Calculated properties

At the r²SCAN+rVV10 shifted to the HSE06 gap level, monoclinic thallium lead plutonium bromide TlPb₂PuBr₈ (#10) shows a n(589 nm) at 11° from c of 1.98, a 589 nm refractive index along an indicatrix axis inclined at 11° to a of 2.01 and a refractive index for 589 nm light polarised parallel to the b-axis of 2.02.

According to r²SCAN+rVV10 shifted to the HSE06 gap, orthorhombic C₈H₁₆B₂CaN₄ (#68) has a refractive index at 589 nm for light polarized along a of 1.67, a refractive index for 589 nm light polarised parallel to the b-axis of 1.72 and a refractive index along the c axis at 589 nm of 1.75.

According to r²SCAN+rVV10 shifted to the HSE06 gap, monoclinic rubidium cerium erbium sulfide Rb₃CeEr₂S₆ (#12) has a refractive index at 589 nm normal to the ab plane of 1.99, a 589 nm refractive index along an indicatrix axis inclined at 34° to a of 2.07 and an index of refraction at 34° to the b-axis for a wavelength of 589 nm of 2.07.

According to r²SCAN shifted to the HSE06 gap, monoclinic lanthanum titanium fluoride LaTiF₇ (#14) has a refractive index for 589 nm light polarised parallel to the b-axis of 1.55, a n(589 nm) at 14° from c of 1.56 and a 589 nm refractive index along an indicatrix axis inclined at 15° to a of 1.57.

According to r²SCAN shifted to the HSE06 gap, orthorhombic lithium technetium nitride Li₅TcN₄ (#59) has a refractive index at 589 nm for light polarized along a of 2.47, a refractive index for 589 nm light polarised parallel to the b-axis of 2.52 and a refractive index along the c axis at 589 nm of 2.37.

According to r²SCAN shifted to the HSE06 gap, tetragonal silver zirconium sulfide Ag₄ZrS₄ (#121) has an ordinary refractive index at 589 nm of 2.70 and a refractive index along the c axis at 589 nm of 2.63.

Experimentally, V2O5 (Pmmn) has a refractive index of 2.42. At the r²SCAN shifted to the HSE06 gap level, high-pressure δ-vanadium(V) oxide shows a n(589 nm) at 35° from c of 2.62, a refractive index for 589 nm light polarised parallel to the b-axis of 2.94 and a 589 nm refractive index along an indicatrix axis inclined at 21° to a of 3.29.

According to r²SCAN shifted to the HSE06 gap, SrIn2SnO6 (R-3) has an ordinary refractive index at 589 nm of 1.89 and a refractive index along the c axis at 589 nm of 1.80.

At the r²SCAN shifted to the HSE06 gap level, orthorhombic sodium magnesium nickel hydride Na₂Mg₂NiH₆ (#62) shows a refractive index at 589 nm for light polarized along a of 2.24, a refractive index for 589 nm light polarised parallel to the b-axis of 2.44 and a refractive index along the c axis at 589 nm of 2.10.

According to r²SCAN+rVV10 shifted to the HSE06 gap, tetragonal thallium tin bromide TlSn₂Br₅ (#140) has an ordinary refractive index at 589 nm of 2.60 and a refractive index along the c axis at 589 nm of 2.47.

According to r²SCAN+rVV10 shifted to the HSE06 gap, rhombohedral lithium bromide LiBr₃ (#166) has an ordinary refractive index at 589 nm of 1.75 and a refractive index along the c axis at 589 nm of 3.54.

According to r²SCAN shifted to the HSE06 gap, orthorhombic lithium aluminum tin oxide LiAlSnO₄ (#74) has a refractive index at 589 nm for light polarized along a of 1.76, a refractive index for 589 nm light polarised parallel to the b-axis of 1.81 and a refractive index along the c axis at 589 nm of 1.80.

According to r²SCAN shifted to the HSE06 gap, trigonal lanthanum gallium vanadium oxide LaGaV₂O₈ (#164) has an ordinary refractive index at 589 nm of 2.02 and a refractive index along the c axis at 589 nm of 2.05.

At the r²SCAN shifted to the HSE06 gap level, orthorhombic lanthanum silver fluoride LaAg₂F₁₁ (#72) shows a refractive index at 589 nm for light polarized along a of 1.91, a refractive index for 589 nm light polarised parallel to the b-axis of 2.23 and a refractive index along the c axis at 589 nm of 1.86.

According to r²SCAN shifted to the HSE06 gap, orthorhombic LaMgON (#26) has a refractive index at 589 nm for light polarized along a of 2.32, a refractive index for 589 nm light polarised parallel to the b-axis of 2.37 and a refractive index along the c axis at 589 nm of 2.41.

According to r²SCAN+rVV10 shifted to the HSE06 gap, SrHgI2 (R-3m) has an ordinary refractive index at 589 nm of 2.03 and a refractive index along the c axis at 589 nm of 2.07.

According to r²SCAN+rVV10 shifted to the HSE06 gap, hexagonal potassium gold phosphide K₅AuP₂ (#194) has an ordinary refractive index at 589 nm of 2.51 and a refractive index along the c axis at 589 nm of 4.11.

In the lab, SrAl2Si2O8 (phase not stated) shows a refractive index of 1.574 (at 589 nm, least principal value, synthetic fibres, feldspar structure uncertain) and a refractive index of 1.586 (at 589 nm, greatest principal value). According to r²SCAN shifted to the HSE06 gap, trigonal SrAl₂Si₂O₈ (strontium aluminosilicate) (#165) has an ordinary refractive index at 589 nm of 1.56 and a refractive index along the c axis at 589 nm of 1.57.

According to r²SCAN+U shifted to the HSE06 gap, triclinic cesium tin vanadium fluoride CsSn₂VF₈ (#2) has a 589 nm refractive index along an indicatrix axis inclined at 39° to a of 1.61, an index of refraction at 41° to the b-axis for a wavelength of 589 nm of 1.68 and a refractive index at 589 nm approximately along c* of 1.69.

At the r²SCAN shifted to the HSE06 gap level, monoclinic thallium neptunium titanium sulfide Tl₃Np₂TiS₆ (#12) shows a 589 nm refractive index along an indicatrix axis inclined at 3° to a of 1.43, a refractive index for 589 nm light polarised parallel to the b-axis of 2.57 and a refractive index at 589 nm approximately along c* of 3.01.

At the r²SCAN+U shifted to the HSE06 gap level, Co2In2O7 (I41/amd) shows an ordinary refractive index at 589 nm of 3.19 and a refractive index along the c axis at 589 nm of 3.39.

At the r²SCAN+rVV10 shifted to the HSE06 gap level, rhombohedral C₁₂H₁₈S₆ (#148) shows an ordinary refractive index at 589 nm of 2.00 and a refractive index along the c axis at 589 nm of 1.89.

At the r²SCAN shifted to the HSE06 gap level, orthorhombic Eu₅(BO₃)₃Cl (#20) shows a refractive index at 589 nm for light polarized along a of 2.01, a refractive index for 589 nm light polarised parallel to the b-axis of 2.07 and a refractive index along the c axis at 589 nm of 2.06.

According to r²SCAN+U+rVV10 shifted to the HSE06 gap, C4H16Mn2N2O14P2 (P21/c) has a refractive index for 589 nm light polarised parallel to the b-axis of 1.58, a 589 nm refractive index along an indicatrix axis inclined at 24° to a of 1.59 and a n(589 nm) at 36° from c of 1.66.